DFT results

Formula; Symmetry; lab value; Functional; Result
ScMg2Ga; P4/mmm; -; DFT-r2SCAN; "modulus of the magnesium nuclear quadrupole coupling e²Qq/h 4.58 MHz; highest nuclear quadrupole resonance frequency of magnesium 1.32 MHz; Vzz(Ga) 5.67 ×10²¹ V/m²; (Vxx − Vyy)/Vzz at the Ga site 0.00; modulus of the gallium nuclear quadrupole coupling e²Qq/h 23.4 MHz; highest nuclear quadrupole resonance frequency of gallium 11.7 MHz"
Mn2Cl3F; C2/m; -; DFT-HSE06; theoretical bandgap 4.94 eV
MoO3; P63/m; MoO3 (Pnma): refractive index = 2.3; r2SCAN shifted to the HSE06 gap; "real part of the refractive index at 589 nm with the electric field perpendicular to c 2.17; refractive index n in the crystallographic c direction at λ = 589 nm 2.02"
Ba2RuRhSi2; P-4m2; -; r2SCAN+rVV10; "λ_dip (reflectance) 580 nm; dip reflectance 28 %"
CaMg2Rh; Pnma; -; DFT-r2SCAN; "shear modulus 25.0 GPa; Young's modulus E 65.3 GPa; transverse contraction ratio 0.31; mass density 3.65 g/cm^3; bulk modulus B 56.5 GPa; universal anisotropic index 0.40"
C12H12BF2N3O; P-1; -; r2SCAN+rVV10; "shear modulus 6.1 GPa; Young's modulus E 16.1 GPa; transverse contraction ratio 0.31; mass density 1.56 g/cm^3; bulk modulus B 13.3 GPa; universal anisotropic index 3.7"
La5AsS4; I4/mmm; -; r2SCAN+rVV10; "distance between the nearest lanthanum and sulfur atoms 2.93 angstrom; distance between the nearest lanthanum and arsenic atoms 2.97 angstrom"
C11H11NO2; P21; -; r2SCAN+rVV10; "nitrogen 2p occupation number per atom 3.8; occupied N 2p band centre relative to the VBM -6.35 eV"
BaMn3Ge2; P63/mmc; -; DFT-r2SCAN; "(ρλ)_max (worst transport axis) 30.4 ×10⁻¹⁶ Ω m²; current spin polarization 62 %"
YNbCo4B4; P4/mmm; -; DFT-r2SCAN; "imaginary part of the dielectric constant due to interband transitions at 0.5 eV 41; imaginary part of the dielectric constant due to interband transitions at 0.75 eV 35; imaginary part of the dielectric constant due to interband transitions at 1 eV 30; imaginary part of the dielectric constant due to interband transitions at 1.25 eV 23; imaginary part of the dielectric constant due to interband transitions at 1.5 eV 22; imaginary part of the dielectric constant due to interband transitions at 2 eV 19"
Sc2AgSn; P4/mmm; -; DFT-r2SCAN; "scandium 3d occupation number per atom 1.9; Sc 3d-band center vs. EF (occupied states) -1.70 eV; silver 4d occupation number per atom 9.8; Ag 4d-band center vs. EF (occupied states) -5.18 eV; tin 5s occupation number per atom 1.5; Sn 5s-band center vs. EF (occupied states) -7.88 eV"
Y5Bi4As; I4/mmm; -; r2SCAN+rVV10; bulk modulus 63 GPa
YAg3Cl6; R-3; -; r2SCAN+rVV10; "in-plane electron effective mass m*ab 0.39 m_e; effective electron mass in the c direction 0.40 m_e"
Mn3Ir; Pmmn; -; DFT-r2SCAN; net magnetization 0.98 μB per atom
ordered KI0.75Cl0.25; Cmmm; -; r2SCAN+rVV10; atomic volume 39.8 A^3/atom
TiTa2Se6; C2/m; -; r2SCAN+rVV10; "⟨q_Bader⟩(Ti) 1.65 e; ⟨q_Bader⟩(Ta) 1.77 e; ⟨q_Bader⟩(Se) -0.87 e"